Calculated properties

| formula | space group | functional | remark | result |
|---|---|---|---|---|
| copper zinc beryllium oxide Cu20Zn3Be7O40 | P3m1, No. 156 | r²SCAN | - | maximum local moment m_max 1.03 μ_B; J_s 0.07 T; lowest energy among non-FM spin configurations, referenced to FM -27 meV per magnetic atom |
| Y-V-Ni compound YVNi | P4/nmm, No. 129 | r²SCAN | - | maximum local moment m_max 1.27 μ_B; J_s 0.00 T; magnitude of the spin polarisation of the Fermi-level density of states 0.00 %; lowest energy among non-FM spin configurations, referenced to FM -31 meV per magnetic atom |
| iron indium silicide FeIn2Si | P4/nmm, No. 129 | r²SCAN | - | maximum local moment m_max 1.88 μ_B; J_s 0.00 T; magnitude of the spin polarisation of the Fermi-level density of states 0.00 %; lowest energy among non-FM spin configurations, referenced to FM -128 meV per magnetic atom |
| strontium yttrium cobalt oxide Sr2YCoO5 | Pnma, No. 62 | r2SCAN+U | - | maximum local moment m_max 1.79 μ_B; J_s 0.00 T; lowest energy among non-FM spin configurations, referenced to FM -2 meV per magnetic atom |
| V2Ti2Sr3NaN8 | P4mm, No. 99 | r²SCAN | - | maximum local moment m_max 0.42 μ_B; J_s 0.00 T; lowest energy among non-FM spin configurations, referenced to FM -10 meV per magnetic atom |
| U-Nb compound UNb3 | P4/nmm, No. 129 | r²SCAN | - | maximum local moment m_max 0.44 μ_B; J_s 0.00 T; magnitude of the spin polarisation of the Fermi-level density of states 0.00 %; lowest energy among non-FM spin configurations, referenced to FM -11 meV per magnetic atom |
| Ti5Zr3Fe3Li4Na9O27 | P1, No. 1 | r²SCAN | the magnetic order is undecided | maximum local moment m_max 3.73 μ_B; J_s 0.10 T; lowest energy among non-FM spin configurations, referenced to FM -131 meV per magnetic atom |
| zinc indium oxide Zn2InO4 | P-1, No. 2 | r2SCAN+rVV10 | - | maximum local moment m_max 0.56 μ_B; J_s 0.00 T; lowest energy among non-FM spin configurations, referenced to FM -5 meV per magnetic atom |
| copper gallium oxide Cu5GaO4 | P-1, No. 2 | r²SCAN | the magnetic order is undecided | maximum local moment m_max 0.60 μ_B; J_s 0.00 T; magnitude of the spin polarisation of the Fermi-level density of states 0.00 %; lowest energy among non-FM spin configurations, referenced to FM -23 meV per magnetic atom |
| MnFeAl | P63/mmc | r²SCAN | - | maximum local moment m_max 3.48 μ_B; J_s 1.73 T; magnitude of the spin polarisation of the Fermi-level density of states 41 %; lowest energy among non-FM spin configurations, referenced to FM 27 meV per magnetic atom |
| iron zirconium sulfide Fe2ZrS7 | Cm, No. 8 | r2SCAN+rVV10 | - | maximum local moment m_max 3.42 μ_B; J_s 0.01 T; magnitude of the spin polarisation of the Fermi-level density of states 5 % |
| Cs3FeI2Br3F | Pc | r2SCAN+U | - | maximum local moment m_max 3.72 μ_B; J_s 0.00 T; lowest energy among non-FM spin configurations, referenced to FM -4 meV per magnetic atom |